With LAK on r²SCAN geometries, we obtain for an O atom (bonded to 2 Ga and 1 Zn; 3.09 Å from the defect) at interstitial H (charge +1; as a hydroxyl; nearest metals Ga at 2.5 Å, Zn at 2.6 Å, Zn at 2.9 Å, Zn at 2.9 Å and Zn at 3.0 Å) in amorphous gallium zinc oxide with an atomic Ga:Zn ratio of 1:5 (remark: such values missed their lab check; a learned potential made the glass) a quadrupole coupling C_Q of ¹⁷O of 4.24 MHz.
With LAK on r²SCAN geometries, we obtain for an O atom (bonded to 2 Ga and 1 Zn; 3.32 Å from the defect) at an O vacancy holding one H (charge +1; as H on metal; the missing O was bonded to 3 Ga; nearest metals Ga at 1.6 Å, Ga at 2.0 Å, Ga at 3.0 Å, Ga at 3.1 Å and Zn at 3.3 Å) in amorphous gallium zinc oxide with an atomic Ga:Zn ratio of 5:1 (remark: such values missed their lab check; a learned potential made the glass; includes a lasting rearrangement of the glass) a quadrupole coupling C_Q of ¹⁷O of 5.00 MHz.